First-principles data

a shorted capacitor of polar (Pca21) Hf0.5Zr0.5O2 (001) between Zr(0001) electrodes, 8 cation planes thick, ordered alloy, hcp Zr strained to fit the film, abrupt single-domain model, polarization counted from cubic fluorite by RPBE on r²SCAN+rVV10 geometries (remark: the same calculation in r2SCAN+rVV10 missed its lab check; the electrode is strained by up to 6.6%; an electrode reconstructed; includes any change in the interface's bonding) → change in electron Schottky barrier height on polarization reversal (P away from minus toward the electrode) -0.43 eV
shorted FeCAP made of (001)-oriented Pca21 Hf₀.₅Zr₀.₅O₂ and Pt(111) electrodes, single-domain ordered-alloy film of 8 cation layers, abrupt interfaces, fcc-Pt coherently strained to the film, cubic fluorite as the polarization reference by PBEsol on r²SCAN+rVV10 geometries (remark: the same calculation in r2SCAN+rVV10 missed its lab check; the electrode is strained by up to 5.7%; an electrode reconstructed; includes any change in the interface's bonding) → change in electron Schottky barrier height on polarization reversal (P away from minus toward the electrode) -0.12 eV
metal-ferroelectric-metal stack of (001)-oriented P4mm PbTiO₃ and Pt(001) electrodes at zero bias, 17 cation planes thick, ending in PbO, fcc Pt strained to fit the film, single domain, with Ba in place of all the outermost cations at its top interface, at the top electrode by r²SCAN+rVV10 (remark: this method missed its lab check; carriers spilled into the film in r2SCAN+rVV10, so barriers and fields reflect a pinned band edge, not the interface; an interface reacted; includes any change in the interface's bonding) → change in electron Schottky barrier height on polarization reversal (P away from minus toward the electrode) 1.63 eV, thick-film-scaled ΔΦ_B for electrons (P away from electrode − P toward electrode) 1.95 eV, effective screening length 0.094 Å
a shorted capacitor of wurtzite AlN (0001) between Si-ended NiSi2(111) electrodes, 8 cation planes thick, fluorite-type NiSi2 strained to fit the film, abrupt single-domain model by PBEsol with a finer k-mesh on r²SCAN+rVV10 geometries (remark: the same calculation in r2SCAN+rVV10 missed its lab check; the electrode is strained by up to 5.8%; an electrode reconstructed; includes any change in the interface's bonding) → change in electron Schottky barrier height on polarization reversal (P away from minus toward the electrode) -0.86 eV
(001)-oriented SrRuO₃/P4mm-PbTiO₃/SrRuO₃ heterostructure with RuO₂-terminated electrodes under short-circuit boundary conditions, 25 cation layers, PbO-terminated, cubic perovskite SrRuO₃ strained to match the film, abrupt interfaces, single domain by r²SCAN+rVV10 (remark: this method missed its lab check; carriers spilled into the film in r2SCAN+rVV10, so barriers and fields reflect a pinned band edge, not the interface; includes any change in the interface's bonding) → change in electron Schottky barrier height on polarization reversal (P away from minus toward the electrode) 1.40 eV, thick-film-scaled ΔΦ_B for electrons (P away from electrode − P toward electrode) 1.69 eV, effective screening length 0.082 Å
shorted ferroelectric capacitor of (001)-oriented HfO₂ (space group Pca2_1) with SrO-terminated SrVO₃(001) electrodes, 8 cation planes thick, cubic perovskite SrVO3 strained to fit the film, abrupt single-domain model, polarization counted from cubic fluorite by r²SCAN+rVV10 (remark: this method missed its lab check; the electrode is strained by up to 7.2%; sensitive to spin; includes any change in the interface's bonding) → change in electron Schottky barrier height on polarization reversal (P away from minus toward the electrode) -0.51 eV, thick-film-scaled ΔΦ_B for electrons (P away from electrode − P toward electrode) -0.44 eV, effective screening length -0.035 Å
(001)-oriented SrMoO₃/P4mm-PbZr₀.₅Ti₀.₅O₃/SrMoO₃ heterostructure with MoO₂-terminated electrodes under short-circuit boundary conditions, 17 cation planes thick, ending in PbO, ordered alloy, cubic perovskite SrMoO3 strained to fit the film, abrupt single-domain model by TASK on r²SCAN+rVV10 geometries (remark: the same calculation in r2SCAN+rVV10 missed its lab check; sensitive to spin; carriers spilled into the film in r2SCAN+rVV10, so barriers and fields reflect a pinned band edge, not the interface; includes any change in the interface's bonding) → change in electron Schottky barrier height on polarization reversal (P away from minus toward the electrode) 1.53 eV
shorted FeCAP made of (001)-oriented Pca21 Hf₀.₅Zr₀.₅O₂ and W(110) electrodes, 8 cation planes thick, ordered alloy, bcc W strained to fit the film, abrupt single-domain model, polarization counted from cubic fluorite, with Al in place of all the outermost cations and 1/2 O removed for each outermost cation at its top interface, at the top electrode by PBEsol with a finer k-mesh on r²SCAN+rVV10 geometries (remark: the same calculation in r2SCAN+rVV10 missed its lab check; includes any change in the interface's bonding) → change in electron Schottky barrier height on polarization reversal (P away from minus toward the electrode) 0.84 eV
shorted FeCAP made of (001)-oriented Pca21 Hf₀.₅Zr₀.₅O₂ and Rh(110) electrodes, single-domain ordered-alloy film of 8 cation layers, abrupt interfaces, fcc-Rh coherently strained to the film, cubic fluorite as the polarization reference by r²SCAN+rVV10 (remark: this method missed its lab check; includes any change in the interface's bonding) → change in electron Schottky barrier height on polarization reversal (P away from minus toward the electrode) -0.11 eV, thick-film-scaled ΔΦ_B for electrons (P away from electrode − P toward electrode) -0.10 eV, effective screening length -0.008 Å
a shorted capacitor of wurtzite Al0.67Sc0.33N (0001) between Al(111) electrodes, 8 cation planes thick, ordered alloy with zigzag chains of the rarer cation, fcc Al strained to fit the film, abrupt single-domain model, with 1/3 N removed for each outermost cation at its top interface, at the bottom electrode by TASK on r²SCAN+rVV10 geometries (remark: the same calculation in r2SCAN+rVV10 missed its lab check; an electrode reconstructed; includes any change in the interface's bonding) → change in electron Schottky barrier height on polarization reversal (P away from minus toward the electrode) -0.33 eV
a shorted capacitor of polar (Pca21) Hf0.5Zr0.5O2 (001) between Zr-ended ZrN(111) electrodes, 8 cation planes thick, ordered alloy, rock-salt ZrN strained to fit the film, abrupt single-domain model, polarization counted from cubic fluorite by LDA on r²SCAN+rVV10 geometries (remark: the same calculation in r2SCAN+rVV10 missed its lab check; the electrode is strained by up to 6.7%; a band edge is near the Fermi level in r2SCAN+rVV10, so carriers may spill into the film; includes any change in the interface's bonding) → change in electron Schottky barrier height on polarization reversal (P away from minus toward the electrode) 0.50 eV
(0001)-oriented wurtzite GaN between shorted (110)-oriented tungsten electrodes, 8 cation planes thick, bcc W strained to fit the film, single domain by RPBE on r²SCAN+rVV10 geometries (remark: the same calculation in r2SCAN+rVV10 missed its lab check; an interface reacted; a band edge is near the Fermi level in r2SCAN+rVV10, so carriers may spill into the film; includes any change in the interface's bonding) → change in electron Schottky barrier height on polarization reversal (P away from minus toward the electrode) -1.01 eV